Calculated properties

crystal & case & functional & remark & result \\
\hline
reaction of Al(CH$_{3}$)$_{2}$Cl with Si$_{2}$H$_{6}$ to form Al(SiH$_{3}$)(CH$_{3}$)Cl and SiH$_{3}$CH$_{3}$ in the gas phase & - & transition-state theory with Eckart tunneling on ωB97M-V//ωB97X-D3(BJ) & not checked against measurements & base-10 logarithm of the high-pressure-limit probability of reaction per collision at 100 °C -26.2; base-10 logarithm of the high-pressure-limit probability of reaction per collision at 200 °C -21.9; base-10 logarithm of the high-pressure-limit probability of reaction per collision at 300 °C -19.1; base-10 logarithm of the high-pressure-limit probability of reaction per collision at 400 °C -17.1 \\
Ta(NtBu)(NEt2)3 adsorbed on bare α-Al2O3(0001) & 0.73 intact molecules per nm² & RPBE-D3//r2SCAN+rVV10 & not checked against measurements; partly dissociated, with a bond stretched by over 18% & adsorption energy (negative if bound) -3.74 eV \\